Computed values

[HISS] orthorhombic Ba-Cd-Ag-Zn compound BaCdAg2Zn (F222): compression modulus = 38 GPa
[HSE06] monoclinic Na2LaBiS4 (sodium lanthanum bismuth sulfide) (P2/m) (remark: doubtful): average electron effective mass = 0.38 m0
[r2SCAN] monoclinic O4SbSc (C2/m) (remark: doubtful): hole effective mass m_h* harmonically averaged over directions = 4.389 m0
[r2SCAN] monoclinic ordered Rb0.75Li0.25I2 (Cm) (remark: doubtful): hole effective mass m_h* harmonically averaged over directions = 0.912 m0
[HSEsol] trigonal B2GaP2Sb (P3m1): computed lowest direct bandgap = 1.172 eV
[HSE06] monoclinic Ba3S2Se4Sr3 (C2): hole effective mass m_h* harmonically averaged over directions = 0.567 m0, alloy formation enthalpy from the Immm parent compounds Ba3SSe2 and Sr3SSe2 = 15.34 meV atom⁻¹
[r2SCAN] tetragonal AuAlTe2 (gold aluminum telluride) (I-42d): atomic volume = 30.0 Å³/atom
[r2SCAN] hexagonal Nb4InZnC2 (niobium indium zinc carbide) (P-6m2): density ρ = 7.870 g cm⁻³, mean distance to the closest neighbouring atom = 2.370 Å, lattice constant a = 3.165 Å, unit-cell parameter c = 14.00 Å, mean bond length between the Zn site and its 12 nearest neighbours = 3.008 Å